Simulation summary

[r2SCAN meta-GGA] PbSb2O6 [P-31m], (11-20) surface, 8.1 Å film: CBM depth below vacuum = 4.87 eV
[DFT (PBE)] HfZrO4 [Pc], (010) surface, 10.5 Å film: CBM depth below vacuum = 3.21 eV